| Compound | Symmetry | System | Theory | Calculated electronic band gap [eV] | experimental value |
|---|---|---|---|---|---|
| ε-HfH₂ | - | - | HSE06 | 0.00 | - |
| Sr₂Zn₃Al₅ | P4̄m2 | - | HSE06 | 0.00 | - |
| Mg₂OS | Pmmn | (001) plane strained biaxially by -0.8% | DD-PBE0 | 4.87 | - |
| NaLaGeO4 | P4/nmm | on the lattice of NaLaHfO4 | HSE06 | 2.34 | - |
| TiRuRhGe | F4̄3m | - | HSE12 | 0.00 | - |
| Ti₃NbRu | R3m | - | WC | 0.00 | - |
| HgSe | P42/mnm | on the lattice of HgS | HSE06 | 0.19 | unstrained HgSe (F-43m): band gap = 0.0 eV (zero-gap material) |
| InGaAl₄N₅As | Cm | - | HSE06 | 0.00 | - |